DFT results

With DFT (r2SCAN), we obtain for zinc substituting for platinum (Zn_Pt) (4-fold site) in YPt4Ga2Al (R-3m) (1 in 16) a substitution energy of 1.8 eV.

With hybrid DFT (HSE06), we obtain for molybdenum substituting for tungsten (Mo_W) in ZrWCoSi2 (I-4m2) (1 in 5) (remark: doubtful: it includes the strain energy of another functional's geometry) a substitution energy of -0.4 eV.